Crystal & Space group & Case & Method & Remark & Result \\
\hline
IrMoO$_5$ & Amm2 & neutral point defect $\mathrm{V_{O}}$ (next to 1 Ir and 2 Mo), supercell of 28 atoms & r²SCAN & - & density of electronic states g(E) within roughly 0.4 eV on either side of the Fermi level 0.283 states/eV per atom \\
FeB-type BMn (001) & - & film 8.1 angstroms in thickness & GGA-PBEsol & - & magnetization M 0.78 μ_B/atom \\
HfS$_2$Te$_2$Zr & - & 2D sheet & rSCAN & - & calculated energy band gap 0.00 eV \\
CdMgS$_5$Zn$_3$ (11$\bar{2}$0) & R3m & film 3.8 angstroms in thickness & r²SCAN & - & calculated smallest direct gap 3.061 eV \\
CoCuSn$_2$ (10$\bar{1}$0) & P$\bar{3}$m1 & film 10.3 angstroms in thickness & r²SCAN & - & surface energy per unit area 1.17 J/m^2 \\
Mn3Sn & P63/mmc & - & MACE-MPA-0 (machine-learned potential) & - & atomic volume 13.9 A^3/atom \\
AlB2-type CaGa$_2$ (11$\bar{2}$0) & - & film 10.8 angstroms in thickness & GGA-PBEsol & doubtful: it includes the strain energy of another functional's geometry & surface energy per unit area 1.18 J/m^2 \\
Co3Ag3Sn2 & Pmm2 & - & GGA-PBE & - & magnetization M 0.51 μ_B/atom \\
Ag$_3$C$_4$LiMg$_2$O$_{12}$ & P1 & - & GGA-PBE & - & calculated energy band gap 1.86 eV \\
O$_4$PSb & P2$_1$/m & - & r²SCAN+D3(BJ) & - & harmonic average of the effective mass of holes over crystal directions 0.919 m_e \\
MoSeTe & Pm & 2D sheet, thickness of 2 layers & optB88-vdW & doubtful & E$_{vac}$ − E$_{VBM}$ 5.01 eV \\
huebnerite MnO$_4$W (001) & - & film 7.5 angstroms in thickness & PW91 & doubtful: it includes the strain energy of another functional's geometry & surface energy per unit area 0.96 J/m^2 \\